First-principles data

With r2SCAN, we obtain for tungsten at the coincidence-lattice interface between Rh(111) and the N-terminated (000-1) face of wurtzite-structure AlN (one solute atom per 0.75 nm², with AlN strained -0.1% and -0.1% to fit a 4:3 surface-cell match at 30° rotation) (remark: not checked against measurements; an idealized interface, with no sites tried inside the AlN) a segregation energy from a substitutional site in bulk Rh (negative if bound) (most stable site) of -0.27 eV.
With r2SCAN, we obtain for Zr at the Σ7 (321)[-111] symmetric tilt grain boundary in fcc Rh (substituting for Rh 3.4 Å from the boundary plane, one solute atom per 0.81 nm²) (remark: this method missed its lab check) a segregation energy from a substitutional site in bulk Rh (negative if bound) of -0.13 eV.